First-principles data

Crystal  System  Functional  Remark  Distance from F to its nearest bonded Zn neighbour [angstrom]  Largest bonded F–Zn distance [angstrom]  Surface–adsorbate F–In bond length [angstrom]
fluorinated wurtzite ZnO(101̄0) (F coverage 11.9 nm⁻²)  surface F atom (bonded to 2 Zn, and to In of the adsorbate; 0.1 Å below the adsorbate-free surface's top heavy atom) beside reacted InMe3 (split into C2H6In (on F and O) and CH3 (on Zn)), adsorbate coverage of 0.75 per nm²  r²SCAN+rVV10  the surface is metastable, as it has a lower form; other products may be lower  2.06  2.14  2.32